Task: estimate the r²SCAN+rVV10 result for SiMe3(NMe2) adsorbed on hydroxylated wurtzite ZnO(0001), with 5.6 bridging OH per nm² (coverage 0.92 per nm², intact) (remark: the slab has an unscreened polarization field; a bond of the surface opens).
Answer: shortest bond from adsorbate N to surface Zn 2.22 Å, largest change in Si-N bond length on adsorption 0.069 Å, largest change in C-N bond length on adsorption 0.041 Å and largest change in Si-C bond length on adsorption -0.015 Å